Simulation summary

We ran RPBE//rev-vdW-DF2 on the reaction C2* → 2 C* on Al/Co-terminated CoAl(110) precovered with 14.3 Al per nm² (0.91 nm² cell) (remark: an adsorbed state may be short-lived; the barrier may be too high, as the path starts above the reactants' lowest state; the surface itself rearranges) and found that its Ea from the adsorbed reactant is 1.10 eV.
When the reaction Rh(acac)3* → Rh(CH3C(O)CC(CH3)O)(acac)2* + H* on Al/Rh-terminated RhAl(110) (acac: acetylacetonate) is calculated with optB88-vdW//rev-vdW-DF2 (remark: the same calculation in rev-vdW-DF2 missed its lab check; the barrier may be far too high, as the path may not begin at the reactant's lowest pose), the Ea from the adsorbed reactant is 1.27 eV and the transition-state energy referenced to the vapor-phase reactant is -0.34 eV.
When the reaction Ir(MeCp)(cod)* → Ir(cyclo[C(CH2)CHCHCHCH])(cod)* + H* on Ir(111) precovered with 7.4 O per nm² (1.61 nm² cell, cod: 1,5-cyclooctadiene) is calculated with rev-vdW-DF2 (remark: this method missed its lab check on clean surfaces' barriers; includes a transfer of charge that depends on the cell, and is probably overstated), the Ea from the adsorbed reactant is 1.03 eV.
We ran RPBE//rev-vdW-DF2 on the reaction SiOC(CH3)(CHC(CH3)(O))* → acac* + Si* on Co/Si-terminated CoSi2(110) (acac: acetylacetonate) and found that its Ea from the adsorbed reactant is 0.80 eV.
We ran RPBE//rev-vdW-DF2 on the SiH3SiH* → SiH3* + SiH* step on the Ni/Si-terminated NiSi(010) slab (bulk axes ordered b < a < c) (remark: the saddle has no imaginary mode on a rigid slab; the saddle is mainly another motion than the bond's breaking) and found that its Ea from the adsorbed reactant is 0.47 eV.
We ran optB88-vdW//rev-vdW-DF2 on the elementary step Mo(NH2)(PF3)2* → Mo(NH)(PF3)2* + H* on β-Mo2N(001) (Mo/N termination) (remark: the same calculation in rev-vdW-DF2 missed its lab check) and found that its Ea from the adsorbed reactant is 1.35 eV.
We ran rev-vdW-DF2 on the reaction CH* → C* + H* on Al-terminated Al3Ti(110) precovered with 10.7 C per nm² (1.4 nm² cell) (remark: this method missed its lab check on clean surfaces' barriers; the surface itself rearranges; the layer rearranges into a lower form than its reference; an adsorbed state may be short-lived; the layer has a lower arrangement that the search missed; counts from the reactant's rearranged layer; may include a further rebuilding of the surface) and found that its Ea from the adsorbed reactant is 1.36 eV.
We ran r²SCAN+rVV10//rev-vdW-DF2 on the reaction AlF* → Al* + F* on Al-terminated D023-ZrAl3(110) (remark: the same calculation in rev-vdW-DF2 missed its lab check) and found that its Ea from the adsorbed reactant is 0.44 eV and its transition-state energy referenced to the vapor-phase reactant is -1.71 eV.
When the reaction Cu(vtms)* → Cu* + vtms* on Al/Cu-terminated θ-CuAl2(101) (vtms: vinyltrimethylsilane, SiC5H12) is calculated with RPBE//rev-vdW-DF2 (remark: the saddle has no imaginary mode on a rigid slab), the Ea from the adsorbed reactant is 0.48 eV.
We ran r²SCAN+rVV10//rev-vdW-DF2 on HI* → H* + I* on C2H5-precovered Ru(0001) (5.9 C2H5/nm²) (1.02 nm² cell) (remark: the same calculation in rev-vdW-DF2 missed its lab check on clean surfaces' barriers; the barrier may be too low, as DFT didn't follow the whole path) and found that its Ea from the adsorbed reactant is 0.03 eV, its reverse activation energy relative to the separately adsorbed products is 2.36 eV and its transition-state energy referenced to the vapor-phase reactant is -0.26 eV.
When the reaction HfHCp(NH)Cl* → HfH(NH)Cl* + (Cp)* on Hf/N-terminated HfN(100) is calculated with RPBE//rev-vdW-DF2 (remark: a much lower path may exist), the Ea from the adsorbed reactant is 1.69 eV.
We ran RPBE//rev-vdW-DF2 on O2* → 2 O* on hfac-precovered Rh(211) (1.7 hfac nm⁻²) (1.78 nm² cell, hfac: hexafluoroacetylacetonate) (remark: the layer has a lower arrangement that the search missed; the search may have missed a lower arrangement of the layer) and found that its Ea from the adsorbed reactant is 0.22 eV and its reverse activation energy relative to the separately adsorbed products is 2.90 eV.